{"compound": "InF3(01-12) facet", "system": "reaction InH* + F* + H2(g) → InH2* + HF(g) at a top In atom (originally bonded to 6 F), surface unit cell of 1.17 nm²", "method": "r2SCAN+rVV10", "remark": "not checked against measurements; a state may be metastable", "ligand-uptake reaction energy [eV]": 0.99}
{"compound": "an O vacancy near the interface of amorphous HfO2 on amorphous InGaZnO4", "system": "5.6 Å into the amorphous HfO2 from interface 2, total charge +2, reaction: H in the O vacancy + H on a nearby anion → the vacancy + H2", "method": "r2SCAN + harmonic transition-state theory", "remark": "one path at one site in one model; the H2 is bound to the site; an end point may not be fully relaxed; may include a change elsewhere in the stack; the reactants have a lower arrangement; only H's modes are counted, with one too many at the saddle; no tunnelling; not checked against measurements", "forward-rate isotope ratio, H over D, at T = 125 °C": 0.9, "forward-rate isotope ratio, H over D, at T = 400 °C": 1.0}